crystal, symmetry, system, theory, remark, ¹¹⁵In isotropic hyperfine constant [MHz], "axial component of the ¹¹⁵In hyperfine tensor, (A∥ − a_iso)/2 [MHz]"
bixbyite In2O3, Ia-3, "Fe on In's site, charge 0, spin 5/2, on the In site with 6 O at a mean 2.19 Å, about C2 symmetry, nucleus: In with 6 O at 2.13 to 2.24 Å, 3.82 Å from the atom with the most spin, mean of 2 alike", r²SCAN on HSE06 geometries, the isotropic part lacks core polarization, 3.42, 0.72